r2SCAN on HSE06 geometries predicts that Lu on Hf's site next to Ti on Hf's site in monoclinic HfO2 (P21/c) (charge +2, spin 3/2, about C1 symmetry, nucleus: O with 1 Ti at 2.12 Å and 2 Hf at 2.24 to 2.29 Å, with the most spin) (remark: in a test radical the isotropic part was over 25% off the all-electron value) has an isotropic ¹⁷O hyperfine coupling a of -30.5 MHz and an axial ¹⁷O hyperfine coupling b (A∥ = a + 2b) of -37.8 MHz.